Computed values

crystal	space group	case	method	remark	result
monoclinic MnPtS₂	C2/m, No. 12	-	LDA	-	D(E) averaged from about 0.4 eV below to about 0.4 eV above E_F 0.302 states/eV per atom; highest spin moment of any atom 4.231 Bohr magnetons
monoclinic TiPtCo₂Si₄	Pm, No. 6	-	GGA-PBEsol	-	cell volume per atom 13.4 Å^3/atom
Ba5Cl2Br8	P4/n	-	PET-MAD-S 1.6 (machine-learned potential)	-	cell volume per atom 35.5 Å^3/atom
monoclinic CdSnGe₂O₇	C2, No. 5	-1% axial strain in the [100] direction	GGA-PBEsol	-	calculated electronic band gap 1.83 eV
NbWMo2S8	Pmm2	at 1.5 GPa	PBE+D3(BJ)	doubtful	D(E) averaged from about 0.4 eV below to about 0.4 eV above E_F 0.239 states/eV per atom
trigonal Sc₂Ge₂Te₅	P3̄m1, No. 164	+1.6% equibiaxial strain in (0001)	r²SCAN	-	calculated min. direct gap 0.737 eV
monoclinic NiAgIn₂	C2/m, No. 12	-	GGA-PBEsol	-	mean bond length between the Ag site and its 10 nearest neighbours 2.770 Å
cubic HfNi₂	Fd3̄m, No. 227	same cell size and shape as HfZn₂	r²SCAN	-	D(E) averaged from about 0.2 eV below to about 0.2 eV above E_F 0.571 states/eV per atom; highest spin moment of any atom 0.000 Bohr magnetons
monoclinic ordered WS₁.₂₅Se₀.₇₅	Cm, No. 8	-1% axial strain in the [001] direction	PBE+D3(BJ)	-	length of lattice vector a 25.43 Å; b 3.206 Å; unit-cell edge length c 5.484 Å; crystal density 8.615 g/cc; ⟨d_NN⟩ 2.433 Å; shortest W–neighbor distance in the first coordination shell 2.391 Å
trigonal Ge₂VSbTe₅	P3m1, No. 156	-	rVV10	-	cell volume per atom 29.2 Å^3/atom
orthorhombic MnFe₃	Cmmm, No. 65	-	LDA	-	cell volume per atom 9.7 Å^3/atom
monoclinic ordered Ga₀.₇₅Al₀.₂₅P₀.₇₅As₀.₂₅	Cm, No. 8	+1.5% axial strain in the [010] direction	HSE06@PBE	-	calculated electronic band gap 2.02 eV
wurtzite gallium antimonide	-	-1% axial strain in the [112̄0] direction	PW91	-	cell volume per atom 30.1 Å^3/atom
WMo	Cmme	-	LDA	-	D(E) averaged from about 0.2 eV below to about 0.2 eV above E_F 0.533 states/eV per atom; average Fermi velocity 7.350 10⁵ m/s
orthorhombic InAuO	Cmme, No. 67	-	LDA	-	crystal density 9.612 g/cc; ⟨d_NN⟩ 2.100 Å; length of lattice vector a 6.101 Å; b 8.448 Å; unit-cell edge length c 4.395 Å; mean bond length between the Au site and its 2 nearest neighbours 2.002 Å
trigonal LaNdO₃	P3m1, No. 156	-0.5% equibiaxial strain in (0001)	SevenNet-0+D3(BJ) (machine-learned potential)	-	cell volume per atom 15.7 Å^3/atom